Computed values

Within r2SCAN + a Boltzmann size-effect model, monoclinic cobalt monogermanide ((011) single crystal, transport along [01-1], fully diffuse surface scattering (p = 0)) (remark: not checked against measurements; its bulk resistivity comes from a calculation that missed its lab check) is found to have a 295 K resistivity of a square nanowire, 5 nm × 5 nm cross-section of 56.9 uOhm cm, a 295 K resistivity of a square nanowire, 10 nm × 10 nm cross-section of 40.8 uOhm cm and a 295 K resistivity of a square nanowire, 20 nm × 20 nm cross-section of 32.9 uOhm cm.
Within r2SCAN + a Boltzmann size-effect model, LuAlSi [Cmcm, orthorhombic] ((001) single crystal, transport along [100], fully diffuse surface scattering (p = 0)) (remark: not checked against measurements; its bulk resistivity comes from a calculation that missed its lab check) is found to have a 295 K resistivity of a square nanowire, 5 nm × 5 nm cross-section of 30.4 uOhm cm, a 295 K resistivity of a square nanowire, 10 nm × 10 nm cross-section of 20.5 uOhm cm and a 295 K resistivity of a square nanowire, 20 nm × 20 nm cross-section of 15.4 uOhm cm.